We ran PBEsol ΔSCF on r²SCAN+rVV10 geometries on a surface Ir atom (bonded to 9 Ir, and to O of the adsorbate; 1.2 Å below the adsorbate-free surface's top heavy atom; one of 2 alike) beside reacted O3 (split into O2 (on Ir) and O (on Ir)) on O-covered Ir(111) (0.25 ML, fcc sites, 2×2) (coverage 0.98 per nm²) (remark: other products may be lower) and found that its core-level Ir 4f7/2 binding energy (from the Fermi level, calibrated to one measured line) is 60.50 eV and its core-level Ir 4f7/2 binding-energy shift (relative to the substrate's own line) is -0.31 eV.